DFT results

When a bilayer of GaSe-type GaInSe2 (Se-In-Ga-Se from the bottom) on ZrSe2 sliding from AbC AccA to AbC BaaB stacking (sites labeled bottom to top, uppercase for anions and lowercase for cations, strained to the same lattice parameter) is calculated with rev-vdW-DF2 (remark: not checked against measurements), the lattice constant a is 3.834 Å, the change in the electrostatic potential offset (upper vacuum plateau minus lower) is -85.7 mV and the half the magnitude of the change in 2D out-of-plane polarization on switching is 0.379 pC/m.
We ran rev-vdW-DF2 on a 6-layer stack of WS2 in AbA BcB CaC AbA CaC BcB stacking (atomic planes listed from the bottom, A/B/C for anions and a/b/c for cations) (remark: not checked against measurements) and found that its lattice parameter fixed to that of the isolated monolayer is 3.170 Å, its electrostatic potential jump from the vacuum below to the vacuum above is -61.0 mV and its 2D polarization P_z (+z upward, normal to the layers) is -0.540 pC/m.
We ran DFT-LDA on a bilayer of HfSSe (S-Hf-Se from the bottom) on HfSSe (Se-Hf-S from the bottom) sliding from AcB CaB to AcB AbC stacking (sites lettered from the bottom, anions in capitals) (remark: not checked against measurements) and found that its lattice parameter fixed to that of the isolated monolayer is 3.618 Å, its change in the electrostatic potential offset (upper vacuum plateau minus lower) is 78.4 mV, its half the magnitude of the change in 2D out-of-plane polarization on switching is 0.347 pC/m, its sliding activation barrier E_a is 10.39 meV per unit cell, its lateral sliding barrier divided by the in-plane cell area is 0.916 meV/Å^2 and its maximum shear stress along the interlayer sliding path is 222 MPa.
When 4-layer GaSe with AbbA CaaC AbbA BaaB stacking (atomic planes listed from the bottom, A/B/C for anions and a/b/c for cations) is calculated with optB86b-vdW (remark: not checked against measurements), the lattice parameter fixed to that of the isolated monolayer is 3.773 Å, the electrostatic potential jump from the vacuum below to the vacuum above is 0.4 mV and the 2D polarization P_z (+z upward, normal to the layers) is 0.004 pC/m.
When a SnSSe (Se-Sn-S from the bottom) on SnS2 bilayer sliding from AbC AcB to AbC BaC stacking (sites labeled bottom to top, uppercase for anions and lowercase for cations, strained to the same lattice parameter) is calculated with DFT-LDA (remark: not checked against measurements), the lattice constant a is 3.656 Å, the change in the electrostatic potential offset (upper vacuum plateau minus lower) is -56.8 mV, the half the magnitude of the change in 2D out-of-plane polarization on switching is 0.252 pC/m, the interlayer sliding energy barrier E_b from AbC AcB stacking order is 25.67 meV per unit cell, the sliding barrier per unit area out of AbC AcB stacking is 2.217 meV/Å^2 and the interlayer sliding energy barrier E_b from AbC BaC stacking order is 21.16 meV per unit cell.
We ran r2SCAN+rVV10 on a bilayer of BiTeCl (Cl-Bi-Te from the bottom) on BiTeCl (Te-Bi-Cl from the bottom) sliding from AbC AbC to AbC BcA stacking (atomic planes listed from the bottom, A/B/C for anions and a/b/c for cations) (remark: not checked against measurements) and found that its lattice parameter fixed to that of the isolated monolayer is 4.247 Å, its magnitude of the electrostatic potential step across a lone BiTeCl layer on this lattice is 0.980 V, its interlayer binding energy (in AbC BcA stacking) is 12.66 meV/Å², its barrier for layer sliding away from the AbC BcA registry is 34.64 meV per unit cell, its sliding barrier per area (out of AbC BcA stacking) is 2.218 meV/Å² and its E_b for sliding from AbC AbC stacking is 17.68 meV per unit cell.
We ran r2SCAN+rVV10 on a 5-layer stack of InSe in AbbA CaaC AbbA BccB CaaC stacking (atomic planes listed from the bottom, A/B/C for anions and a/b/c for cations) and found that its lattice parameter fixed to that of the isolated monolayer is 4.005 Å.
We ran optB86b-vdW on a stack of α-In2Se3 (fourfold side up), α-In2Se3 (fourfold side down) and α-In2Se3 (fourfold side down) (bottom to top) in AcBbA CaAbC BcCaB stacking (atomic planes listed from the bottom, A/B/C for anions and a/b/c for cations) (remark: not checked against measurements) and found that its lattice parameter fixed to that of the isolated monolayer is 4.047 Å.